Task: estimate the AM05 result for orthorhombic Ag<sub>8</sub>In<sub>2</sub>SnPbSb<sub>4</sub> (space group Cmmm) (remark: doubtful).
Answer: mean density of states in a window of roughly ±0.4 eV centred on E<sub>F</sub> 0.355 states/eV per atom

Task: estimate the HSE06 hybrid DFT result for cubic Co<sub>7</sub>Ge (space group Fm-3m).
Answer: total magnetic moment per atom 1.46 μB per atom

Q: What does BLYP give for trigonal Pt<sub>2</sub>Al<sub>3</sub> (space group P-3m1) (+1% [11-20] uniaxial strain)?
A: The calculated bandgap energy is 0.00 eV.

Task: estimate the PET-OMat-S (machine-learned potential) result for In2Ga3Al3As8 (space group P3m1) (-2.4% biaxial strain in the (10-10) plane).
Answer: volume 24.3 Å3/atom

Q: What does r²SCAN+D3(BJ)-ATM give for trigonal W<sub>3</sub>VS<sub>6</sub>Se<sub>2</sub> (space group P3m1) (P = 2 GPa)?
A: The volume is 17.9 Å3/atom.

Q: What does SevenNet-0 (machine-learned potential) give for Hf3WO8 (space group P-4m2)?
A: The G<sub>VRH</sub> is 49.95 GPa, the E<sub>Hill</sub> is 135.5 GPa, the elastic stiffness constant C<sub>11</sub> is 323.1 GPa, the elastic stiffness constant C<sub>12</sub> is 210.3 GPa, the elastic stiffness constant C<sub>13</sub> is 61.77 GPa and the elastic stiffness constant C<sub>33</sub> is 205.0 GPa.

Q: What does PET-OMAD-S+D3(BJ) (machine-learned potential) give for monoclinic C<sub>8</sub>H<sub>8</sub>I<sub>4</sub> (space group P2<sub>1</sub>/c) (+1% [010] uniaxial strain)?
A: The volume is 13.7 Å3/atom.

Task: estimate the r²SCAN+rVV10 result for tetragonal La<sub>2</sub>FeGaC (space group P4/mmm) (lattice fixed to that of Sc<sub>2</sub>FeGaC).
Answer: total magnetic moment per atom 0.11 μB per atom